HSE06@PBE gives Na2TaNbO6 (R3) (+3% biaxial strain in the (0001) plane, other dimensions held) a theoretical smallest direct gap of 4.518 eV.

revPBE predicts that HfPbSi2O8 (Imm2) (at 5 GPa) has an average electron effective mass of 0.29 mₑ.

RPBE gives ordered Sr0.5Ca0.5Al2Si2 (P2/m, #10) (-2% biaxial strain in the (001) plane) an average volume per atom of 21.7 Å³ per atom.

GGA-PBE gives ZrSi2 (Cmcm, #63) a formation energy from the elements of -0.67 eV per atom. When ZrSi2 (Cmcm) is measured, the formation enthalpy is -159.4 kJ/mol (orthorhombic, 298 K).

PET-OMAD-S (machine-learned potential) gives VMo3C2 (Pc, #7) a lowest zone-center optical phonon frequency (negative if imaginary) of 141.5 1/cm.

MEAM (force field) predicts that MnCoNi6 (P4/mmm) (+1.5% biaxial strain in the (001) plane) has a strain energy of 3.362 meV per atom and an avg. in-plane stress (+ = tension) of 3.155 GPa.

GGA-PBE gives ordered In0.5Ga0.5As0.5Sb0.5 (R3m, #160) (-4.5% biaxial strain in the (0001) plane, other dimensions held) an average nearest-neighbor distance of 2.575 Å, a shortest As–neighbor distance in the first coordination shell of 2.524 Å and a maximum first-shell bond length around arsenic of 2.618 Å.

GGA-PBE predicts that double perovskite Ba2YNbO6 (+3.6% shear strain between [110] and [001]) has a strain energy of 4.210 meV per atom and a shearing stress (τ) of 2.431 GPa.